Calculated properties

formula; system; functional; CQ(⁶⁹Ga) [MHz]; asymmetry parameter η; integrated spin magnetization in the atom's Voronoi volume [electrons]; Ns↑ − Ns↓ in the atom's PAW sphere [electrons]; p contribution to the site's PAW-sphere spin magnetisation [electrons]; d contribution to the site's PAW-sphere spin magnetisation [electrons]
GaN (gallium nitride); P-Cd pair (P(N)–Cd(Ga)), charge 0, spin 1/2, about Cs symmetry, nucleus: Ga with 3 N at 1.92 to 1.93 Å and 1 P at 2.23 Å, 2.23 Å from the atom with the most spin; HSE06; 14.0; 0.48; 0.005; -0.003; -0.004; 0.006